Simulation summary

S2Sc in C2/m, #12 by DFT (r2SCAN) => ⟨dNN⟩ (Sc site, 7-fold coordination) 2.659 Å